{"compound": "elementary step SiH3F* + * → SiH2F* + H* on W(110)", "method": "harmonic transition-state theory on optB88-vdW//rev-vdW-DF2", "remark": "the same calculation in rev-vdW-DF2 missed its lab check on barriers; it probably has a faster way to split", "log10 of the forward rate constant in s⁻¹ (200 °C)": 12.7, "log10 of the forward rate constant in s⁻¹ (300 °C)": 12.8, "log10 of the forward rate constant in s⁻¹ (400 °C)": 12.8, "log10 of the backward rate constant in s⁻¹ (300 °C, per site at unit coverages)": 9.8, "log10 of the reaction probability per collision from the gas (300 °C)": 0.0}
{"compound": "decomposition of adsorbed CCHCHC to adsorbed CHCHC and adsorbed atomic carbon on the Rh(111) surface", "method": "harmonic transition-state theory on r²SCAN+rVV10//rev-vdW-DF2", "remark": "the same calculation in rev-vdW-DF2 missed its lab check on barriers; the slab's lower magnetic state isn't used", "log10 of the forward rate constant in s⁻¹ (200 °C)": -2.8, "log10 of the forward rate constant in s⁻¹ (300 °C)": 0.0, "log10 of the forward rate constant in s⁻¹ (400 °C)": 1.9, "log10 of the backward rate constant in s⁻¹ (300 °C, per site at unit coverages)": 2.8}
{"compound": "reaction Mo(N(CH3)2)N* + H* → MoN* + HN(CH3)2* on Mo/N-terminated β-Mo2N(001)", "method": "harmonic transition-state theory on rev-vdW-DF2", "remark": "this method missed its lab check on barriers; the saddle is only one stage's, and another may be higher; DFT didn't follow the whole path", "log10 of the forward rate constant in s⁻¹ (200 °C, per site at unit coverages)": -6.0, "log10 of the forward rate constant in s⁻¹ (300 °C, per site at unit coverages)": -2.7, "log10 of the forward rate constant in s⁻¹ (400 °C, per site at unit coverages)": -0.5, "log10 of the backward rate constant in s⁻¹ (300 °C, per site at unit coverages)": 6.2}
{"compound": "elementary step Al(C2H5)3Br* + TiBr3* → Al(C2H5)2Br* + Ti(C2H5)Br3* on Al-terminated Al3Ti(110)", "method": "harmonic transition-state theory on RPBE//rev-vdW-DF2", "remark": "the program warned about an electronic state; the barrier may be too low, as DFT didn't follow the whole path; a reactant or product has no intact minimum", "log10 of the forward rate constant in s⁻¹ (200 °C, per site at unit coverages)": 3.8, "log10 of the forward rate constant in s⁻¹ (300 °C, per site at unit coverages)": 5.2, "log10 of the forward rate constant in s⁻¹ (400 °C, per site at unit coverages)": 6.2}
{"compound": "elementary step MoOCl4* → MoOCl3* + Cl* on O-covered Mo(110) with 5.3 preadsorbed O atoms per nm²", "system": "1.12 nm² surface supercell", "method": "harmonic transition-state theory on optB88-vdW//rev-vdW-DF2", "remark": "the same calculation in rev-vdW-DF2 missed its lab check on clean surfaces' barriers; the layer rearranges into a higher form than its reference, and a lower one may exist; an adsorbed state may be short-lived; it may split as it lands", "log10 of the forward rate constant in s⁻¹ (200 °C)": 12.2, "log10 of the forward rate constant in s⁻¹ (300 °C)": 12.3, "log10 of the forward rate constant in s⁻¹ (400 °C)": 12.3}
{"compound": "conversion of Co(CH3N(CH2)CH2CH2N(CH3)CH3) to Co plus CH3N(CH2)CH2CH2N(CH3)CH3 (all adsorbed) on a CoSi2(111) slab terminated by Si atoms", "method": "harmonic transition-state theory on RPBE//rev-vdW-DF2", "log10 of the forward rate constant in s⁻¹ (200 °C)": 4.6, "log10 of the forward rate constant in s⁻¹ (300 °C)": 6.1, "log10 of the forward rate constant in s⁻¹ (400 °C)": 7.1, "log10 of the backward rate constant in s⁻¹ (300 °C, per site at unit coverages)": 10.4}
{"compound": "elementary step CH3CCHC* + * → CH2CCHC* + H* on Ru(10-15)", "method": "harmonic transition-state theory on RPBE//rev-vdW-DF2", "log10 of the forward rate constant in s⁻¹ (200 °C)": 6.4, "log10 of the forward rate constant in s⁻¹ (300 °C)": 7.4, "log10 of the forward rate constant in s⁻¹ (400 °C)": 8.2, "log10 of the backward rate constant in s⁻¹ (300 °C, per site at unit coverages)": 7.4}
{"compound": "the reaction Ni(Me-amd)* → Ni* + Me-amd* on Si-terminated NiSi2(111)", "system": "Me-amd: N,N'-dimethylacetamidinate", "method": "harmonic transition-state theory on r²SCAN+rVV10//rev-vdW-DF2", "remark": "the same calculation in rev-vdW-DF2 missed its lab check on barriers; a much lower path may exist", "log10 of the forward rate constant in s⁻¹ (200 °C)": -0.9, "log10 of the forward rate constant in s⁻¹ (300 °C)": 1.5, "log10 of the forward rate constant in s⁻¹ (400 °C)": 3.2, "log10 of the backward rate constant in s⁻¹ (300 °C, per site at unit coverages)": 5.3}